{"formula": "ScPt5As", "sg": "P4/mmm", "xc": "vdW-DF3-opt1", "remark": "doubtful: the average over energy may be far from the value at the Fermi level itself, and can even change the other way", "D(E) averaged from about 0.4 eV below to about 0.4 eV above EF [states/eV per atom]": 0.257}
{"formula": "Sr3Al2SnO9", "sg": "P-3m1", "case": "Si_Al, Si doping level: 25%", "xc": "HSE06", "remark": "doubtful: the average over energy may be far from the value at the Fermi level itself, and can even change the other way", "D(E) averaged from about 0.4 eV below to about 0.4 eV above EF [states/eV per atom]": 0.377}
{"formula": "Zr4InSiC2", "sg": "P-6m2", "case": "Zr_In×, supercell size: 32 atoms", "xc": "r2SCAN+D3(BJ)-ATM", "D(E) averaged from about 0.4 eV below to about 0.4 eV above EF [states/eV per atom]": 0.415}
{"formula": "LaCu4AsP2", "sg": "P4/nmm", "xc": "r2SCAN+SOC", "D(E) averaged from about 0.4 eV below to about 0.4 eV above EF [states/eV per atom]": 0.169}